First-principles data

Calculations on YAgGe in P6_3mc, No. 186 with hybrid DFT (HSE06) yield an E_f of -0.70 eV/atom. Calculations on Au2GaSb in R3m, No. 160 with DFT (r2SCAN) yield an E_f of -0.07 eV/atom. With DFT (PBEsol), we obtain for InAlPSb in R3m, No. 160 an E_f of -0.14 eV/atom. Calculations on MgCd2ZnTe4 in Pmm2, No. 25 with r2SCAN+D3(BJ) yield an E_f of -0.64 eV/atom. Calculations on CaPtSn2Si in I4mm, No. 107 with hybrid DFT (HSE06) yield an E_f of -0.58 eV/atom. With DFT-LDA, we obtain for Ba2CaTaSe6 in C2/m, No. 12 (remark: doubtful: it includes the strain energy of another functional's geometry) an E_f of -1.38 eV/atom. Calculations on GaBP2 in R3m with optPBE-vdW yield an E_f of -0.17 eV/atom. Calculations on PtPd2Au in P4/mmm, No. 123 with PET-MAD-S 1.6 (machine-learned potential) yield an E_f of -0.02 eV/atom.